Calculations on Be migration by the interstitial mechanism in Pd2Si (P-62m) with r²SCAN (remark: not checked against measurements) yield a migration barrier in all three dimensions of 1.67 eV and a dissolution energy of Be at the rate-limiting saddle point (reference: bulk beryllium) of 1.55 eV.

Calculations on an ordered monolayer of the phosphonic acid C4H11O3P (R-PO(OH)2 → RPO3H* + H*, R = butyl, H* on a surface anion) on bare tetragonal SrTiO3(001), SrO-ended (3.3 molecules per nm², 1 per cell) with r2SCAN+rVV10 on rev-vdW-DF2 geometries (remark: this kind of calculation missed its lab check; such changes were mostly too negative; protons moved, so the layer isn't quite the equation's product) yield a vacuum level shift ΔE_vac on coating, excluding band bending of 2.94 eV.

Calculations on the reaction Zr-O + NH3 → Zr-NH2 + H-O of one molecule with one Zr-O bond in ZrSiO4 glass (at one 1.99 Å bond picked as typical, with the attacked Zr bonded to 6 O, and the leaving O to 3 Zr at angles of 107° and 119° to the bond, with the molecule beside it, before it reacts) with r2SCAN+rVV10 (remark: a learned potential made the glass; other bonds change too) yield a separation between the Zr under attack and the departing O of 2.08 Å, a distance between the attacked Zr and the N of the molecule of 2.24 Å, an internuclear distance r from the transferred H to the N of the attacking molecule of 1.02 Å and a distance between the leaving-group oxygen and the transferring hydrogen of 3.91 Å.

Calculations on Pt on Bi's site in rhombohedral Bi2Te3 (R-3m) (with the pure elements as reservoirs) with r2SCAN+rVV10 with HSE06 band edges (remark: not checked against measurements) yield a formation energy for E_F in the middle of the band gap of 0.79 eV and a favoured charge state with the Fermi energy at the middle of the band gap of 1 e.

With RPBE//rev-vdW-DF2, we obtain for the reaction AlH(CH3)2F* + RuF4* → Ru(CH3)F4* + AlH(CH3)F* on Al/Ru-terminated RuAl(110) (remark: this method puts whole depositions too far uphill) a reaction energy at infinite separation of the adsorbed species of -0.53 eV.

Calculations on the Ba_Al defect in YAG (yttrium aluminium garnet) (on the 24d site with 4 O neighbours at a mean 1.77 Å, with the pure elements as reservoirs) with rev-vdW-DF2 with HSE06 band edges (remark: a lower state may be missing; not converged with the cell's size; not checked against measurements) yield a formation energy for E_F in the middle of the band gap of 6.21 eV and a favoured charge state with the Fermi energy at the middle of the band gap of -1 e.

Calculations on the intermediate in the aqueous cleavage of the Si-N bond of Si(NHSiH3)(NH2)2-NH2 (a cluster model of silicon nitride) by F⁻ with NH4⁺ (3 further explicit waters, etchant at 1 mol/L, its parts already together, associative path; at this point: adduct) with ωB97M-V/SMD//B3LYP-D4 yield a Wiberg bond index (WBI) for the Si-N bond to the departing group of 0.42, an IAO charge on the central Si atom of 1.76 e, an intrinsic atomic orbital (IAO) charge of the departing nitrogen of -0.78 e and a Si-F WBO (newly formed bond) of 0.47.

With r2SCAN ΔSCF on r2SCAN+rVV10 geometries, we obtain for a Zr atom (in C11H24N3Zr; bonded to 3 N and 5 C, and to O of the surface) of reacted ZrCp(NMe2)3 (turned into C11H24N3Zr (with H from the slab, on O)) on hydroxylated anatase TiO2(001), with 4.7 terminal OH per nm² (coverage 0.78 per nm²) (remark: its lab check passed, but had no case like this; the real surface's full reconstruction is left out; its calibration, in a metal, may not carry over; other products may be lower; less sure for a transition metal in a compound) a Zr 3d5/2 binding energy (referenced to the vacuum level of the adsorbate-free surface, calibrated to one measured line) of 185.93 eV.